The (001) surface of CaSe2O5 (C2/c) (5.4 Å film) was studied in BEEF-vdW (remark: doubtful: it includes the strain energy of another functional's geometry), where its surface energy equals 0.28 J/m2.

The (001) facet of θ-CuGa2 (t_film = 17.3 Å) was studied in r²SCAN, where its density of states within about 0.2 eV of the Fermi level equals 0.363 states/eV per atom.